{"compound": "Y2RuPt3Ga4", "space_group": "P-4m2, No. 115", "system": "neutral Pt-on-Ga antisite defect (PtGa) (site 1 of 3), 30-atom cell, chemical potentials of the pure elements", "method": "BEEF-vdW", "remark": "doubtful: it includes the strain energy of another functional's geometry", "formation energy [eV]": 0.55}
{"compound": "(100) manganese aluminum surface", "space_group": "Pmma, No. 51", "system": "14.9 Å thick", "method": "PET-OMat-S (machine-learned potential)", "surface energy [J/m²]": 1.59}
{"compound": "(100) PdAuAg4 surface", "space_group": "C2/m, No. 12", "system": "12.8 Å thick", "method": "AM05", "remark": "doubtful", "work function [eV]": 4.08}
{"compound": "(110) ordered TlBr0.8I0.2 surface", "space_group": "I4/mmm, No. 139", "system": "13.3 Å thick", "method": "PBEsol", "ionization potential [eV]": 5.07}
{"compound": "YNp3H8", "space_group": "Pm-3m, No. 221", "method": "HSE06", "remark": "doubtful: the cells may be in different spin or electronic states, so their differences needn't come from the stated change", "volume [Å³ per atom]": 12.6}
{"compound": "tetragonal Cu3AsS4", "system": "Pb-for-As substitution (PbAs), 1 out of 4", "method": "r2SCAN", "lattice constant a [Å]": 5.292, "lattice constant c [Å]": 10.61, "mean distance from the doped site to its 4 nearest neighbours [Å]": 2.525, "change in volume per atom [%]": 2.500}
{"compound": "Ti3RhCo2Ir6", "space_group": "P2/m", "method": "r2SCAN", "volume [Å³ per atom]": 13.6}
{"compound": "beta-Y2NCl3", "system": "Br-for-Cl substitution (BrCl) (site 2 of 3), 1 out of 18", "method": "HSE06", "calculated widest gap near the Fermi level [eV]": 3.102, "calculated gap between filled and empty levels [eV]": 3.102}